Computed values

Calculations on VWNiIr (Pmmm) with r²SCAN yield an interband contribution to ε<sub>2</sub> at 3 eV of 24 and an interband contribution to ε<sub>2</sub> at 5 eV of 12.
With r²SCAN, we obtain for orthorhombic Ag<sub>6</sub>Au<sub>5</sub>Zn (No. 71) an interband contribution to ε<sub>2</sub> at 3 eV of 5.0 and an interband contribution to ε<sub>2</sub> at 5 eV of 4.3.
With r²SCAN, we obtain for Chevrel-phase DyMo<sub>6</sub>S<sub>8</sub> an interband contribution to ε<sub>2</sub> at 0.5 eV of 7.6, an interband contribution to ε<sub>2</sub> at 0.75 eV of 3.1, an interband contribution to ε<sub>2</sub> at 1 eV of 2.2, an interband contribution to ε<sub>2</sub> at 1.25 eV of 1.7, an interband contribution to ε<sub>2</sub> at 1.5 eV of 4.7 and an interband contribution to ε<sub>2</sub> at 2 eV of 15.
Calculations on SrPt2Al2 (P4/nmm) with r²SCAN yield an interband contribution to ε<sub>2</sub> at 0.5 eV of 90, an interband contribution to ε<sub>2</sub> at 0.75 eV of 58, an interband contribution to ε<sub>2</sub> at 1 eV of 32, an interband contribution to ε<sub>2</sub> at 1.25 eV of 27, an interband contribution to ε<sub>2</sub> at 1.5 eV of 19 and an interband contribution to ε<sub>2</sub> at 2 eV of 13.
With r²SCAN, we obtain for tetragonal MgPd<sub>4</sub>Sb<sub>2</sub> (No. 123) an interband contribution to ε<sub>2</sub> at 3 eV of 9.8 and an interband contribution to ε<sub>2</sub> at 5 eV of 6.5.
Calculations on hexagonal Sc<sub>6</sub>IrSb<sub>2</sub> (No. 189) with r²SCAN yield an interband contribution to ε<sub>2</sub> at 0.5 eV of 45, an interband contribution to ε<sub>2</sub> at 0.75 eV of 32, an interband contribution to ε<sub>2</sub> at 1 eV of 26, an interband contribution to ε<sub>2</sub> at 1.25 eV of 27, an interband contribution to ε<sub>2</sub> at 1.5 eV of 22 and an interband contribution to ε<sub>2</sub> at 2 eV of 11.
With r²SCAN, we obtain for Y2Mg2Zn15 (R-3m) an interband contribution to ε<sub>2</sub> at 0.5 eV of 101, an interband contribution to ε<sub>2</sub> at 0.75 eV of 59, an interband contribution to ε<sub>2</sub> at 1 eV of 40, an interband contribution to ε<sub>2</sub> at 1.25 eV of 38, an interband contribution to ε<sub>2</sub> at 1.5 eV of 33 and an interband contribution to ε<sub>2</sub> at 2 eV of 33.
With r²SCAN, we obtain for orthorhombic Ge4LaNi2Sr (Amm2) an interband contribution to ε<sub>2</sub> at 3 eV of 12 and an interband contribution to ε<sub>2</sub> at 5 eV of 8.2.
Calculations on tetragonal AmOBr (americium oxybromide) (No. 129) with r²SCAN yield an interband contribution to ε<sub>2</sub> at 0.5 eV of 3.6, an interband contribution to ε<sub>2</sub> at 0.75 eV of 3.6, an interband contribution to ε<sub>2</sub> at 1 eV of 2.3, an interband contribution to ε<sub>2</sub> at 1.25 eV of 1.3, an interband contribution to ε<sub>2</sub> at 1.5 eV of 0.89 and an interband contribution to ε<sub>2</sub> at 2 eV of 0.16.
With r²SCAN, we obtain for orthorhombic Ru<sub>3</sub>Ga<sub>2</sub>Al (No. 65) an interband contribution to ε<sub>2</sub> at 3 eV of 11 and an interband contribution to ε<sub>2</sub> at 5 eV of 5.5.
Calculations on Rh8SbTe2 (Immm) with r²SCAN yield an interband contribution to ε<sub>2</sub> at 0.5 eV of 55, an interband contribution to ε<sub>2</sub> at 0.75 eV of 44, an interband contribution to ε<sub>2</sub> at 1 eV of 49, an interband contribution to ε<sub>2</sub> at 1.25 eV of 49, an interband contribution to ε<sub>2</sub> at 1.5 eV of 45 and an interband contribution to ε<sub>2</sub> at 2 eV of 31.
Calculations on monoclinic Sc<sub>2</sub>Pd<sub>3</sub>Zn<sub>2</sub> (No. 12) with r²SCAN yield an interband contribution to ε<sub>2</sub> at 3 eV of 8.2 and an interband contribution to ε<sub>2</sub> at 5 eV of 11.